Calculated properties

crystal  system  method  remark  valence band maximum relative to the Fermi level [eV]  Fermi level position below the conduction band minimum [eV]
GaAlAs2 (P-4m2) with Cd on 12.5% of the Al sites (1.4×10²¹ cm⁻³)  ordered alloy, periodic array of neutral dopants, at the undoped r2SCAN lattice, no spin-orbit coupling  LAK on r²SCAN geometries  not checked against measurements  0.230  1.892
Ga-site-doped GaSb (F-43m) with 2.7×10²⁰ Mg atoms per cm³ (1.56% of that sublattice)  periodic array of neutral dopants, at the undoped r2SCAN+rVV10 lattice, no spin-orbit coupling  r2SCAN  not checked against measurements  0.158  0.668